First-principles data

According to SevenNet-0 (machine-learned potential), W substituting for Sc in MgSc2Al9 [P4/mmm] (1 in 8) has a ΔE$_{sub}$ of 0.95 eV.
At the OFR2 level, carbon incorporated on the nitrogen sublattice (next to 4 In) in Al1 In2 N1 P2 [P1] (1 in every 4 substituted) (remark: doubtful: it includes the strain energy of another functional's geometry) shows a ΔE$_{sub}$ of 2.12 eV.
At the DFT-HSE06 level, antimony incorporated on the arsenic sublattice in As2 Ba1 O8 Zr1 [P$\bar{3}$] (1 in every 6 substituted) (remark: doubtful: it includes the strain energy of another functional's geometry) shows a ΔE$_{sub}$ of 1.24 eV.
According to DFT-PBEsol, gallium incorporated on the molybdenum sublattice in γ-molybdenum monocarbide (1 in every 18 substituted) has a ΔE$_{sub}$ of 4.24 eV.
At the PET-OMat-S (machine-learned potential) level, antimony incorporated on the magnesium sublattice in Ca1 Cl6 Li2 Mg1 [R3] (1 in every 4 substituted) shows a ΔE$_{sub}$ of 4.87 eV.
According to DFT-r2SCAN, gallium incorporated on the germanium sublattice in Ge1 La1 Ta1 [P4/nmm] (1 in every 8 substituted) has a ΔE$_{sub}$ of 0.86 eV.
According to PET-OMat-S (machine-learned potential), platinum incorporated on the palladium sublattice (site 2 of 3) in Ba2 Pd4 Sb3 Sn1 [C222] (1 in every 12 substituted) has a ΔE$_{sub}$ of 0.07 eV.
At the r2SCAN+rVV10 level, cobalt incorporated on the ruthenium sublattice in Au1 La5 Ru2 [Fmmm] (1 in every 8 substituted) shows a ΔE$_{sub}$ of 0.97 eV.
At the MS-PBEl level, tellurium incorporated on the phosphorus sublattice (site 4 of 4) in P4 Ru1 Si4 [P1] (1 in every 24 substituted) (remark: doubtful: it includes the strain energy of another functional's geometry) shows a ΔE$_{sub}$ of 2.66 eV.
At the DFT-HSE06 level, Zn substituting for Cu in Ni3CuAl6 [P3m1] (1 in 4) shows a ΔE$_{sub}$ of 0.65 eV.
According to rev-vdW-DF2, lead incorporated on the potassium sublattice in rhombohedral perovskite potassium niobium oxide (1 in every 7 substituted) (remark: doubtful) has a ΔE$_{sub}$ of 2.27 eV.
According to TM, antimony incorporated on the arsenic sublattice in As1 Pb3 Zr5 [P6$_{3}$/mcm] (1 in every 4 substituted) (remark: doubtful: it includes the strain energy of another functional's geometry) has a ΔE$_{sub}$ of 1.38 eV.
At the DFT-r2SCAN level, chlorine incorporated on the tellurium sublattice (site 5 of 5) in Se3 Te5 Zn8 [P3m1] (1 in every 15 substituted) (remark: doubtful) shows a ΔE$_{sub}$ of 0.54 eV.
At the DFT-r2SCAN level, lead incorporated on the silver sublattice (next to 4 Ag, 5 Al and 4 Cu) in Ag3 Al3 Cu1 [I4mm] (1 in every 15 substituted) shows a ΔE$_{sub}$ of 1.59 eV.
According to PET-MAD-S 1.6 (machine-learned potential), tin incorporated on the tellurium sublattice (next to 1 Ti and 2 Zr) in Te4 Ti1 Zr1 [P2/m] (1 in every 16 substituted) (remark: doubtful: it includes the strain energy of another functional's geometry) has a ΔE$_{sub}$ of 2.33 eV.
At the DFT-PBEsol level, scandium incorporated on the yttrium sublattice in Bi1 Ir1 Y1 [P31m] (1 in every 9 substituted) shows a ΔE$_{sub}$ of 0.28 eV.
According to DFT-HSE06, germanium incorporated on the ruthenium sublattice in Al6 Ru1 [Cmcm] (1 in every 4 substituted) has a ΔE$_{sub}$ of 4.85 eV.
According to BLYP, rubidium incorporated on the strontium sublattice (10-fold site) in O5 Sr3 Ti1 [I4/mcm] (1 in every 12 substituted) (remark: doubtful: it includes the strain energy of another functional's geometry) has a ΔE$_{sub}$ of 3.32 eV.
According to DFT-r2SCAN, germanium incorporated on the aluminum sublattice in Ag1 Al1 Pd1 Pt1 [P4mm] (1 in every 8 substituted) has a ΔE$_{sub}$ of 1.73 eV.
At the r2SCAN+SOC level, lead incorporated on the aluminum sublattice in Al1 Ba3 O5 [I4/mcm] (1 in every 8 substituted) (remark: doubtful: it includes the strain energy of another functional's geometry) shows a ΔE$_{sub}$ of 5.45 eV.
According to rev-vdW-DF2, V substituting for Mo in W4Mo [I4/m] (1 in 5) (remark: doubtful: it includes the strain energy of another functional's geometry) has a ΔE$_{sub}$ of -0.45 eV.
At the BEEF-vdW level, phosphorus incorporated on the sulfur sublattice (site 1 of 2) in Ga1 H1 S1 [P1] (1 in every 8 substituted) (remark: doubtful: it includes the strain energy of another functional's geometry) shows a ΔE$_{sub}$ of 1.97 eV.
At the rMS-RPBEl level, germanium incorporated on the niobium sublattice in A15 triniobium tin (1 in every 24 substituted) (remark: doubtful: it includes the strain energy of another functional's geometry) shows a ΔE$_{sub}$ of 0.02 eV.
According to DFT-r2SCAN, a substitutional vanadium dopant (14-fold site) in delta-chromium metal (1 in every 32 substituted) has a ΔE$_{sub}$ of -0.15 eV.